At the r2SCAN meta-GGA level, titanium orthosilicate (Pnc2) (under biaxial strain of -3% in the (001) plane) shows an electron effective mass m* of 2.00 m₀.